η-AuSn₄ (001) surface [Ccce], 13.0 Å film by r2SCAN (remark: doubtful) → N(E) within ~0.2 eV of E_F 0.407 states/eV per atom